Calculated properties

O_i near SiO₂/4H-SiC on the polar (0001) and (0001̄) faces (model 3) (0.3 Å into the 4H-SiC from interface 1, the Si face, (0001), of 4H-SiC against SiO2, bonded to 2 Si at charge 0, bonded to 2 Si at charge -2) was studied in TASK (remark: one site in one model; the defect moves or rebonds away from this site; its depth differs with its charge; the same calculation in HSE06 missed its lab check), where its 0/-2 CTL referenced to the 4H-SiC VBM equals 0.69 eV.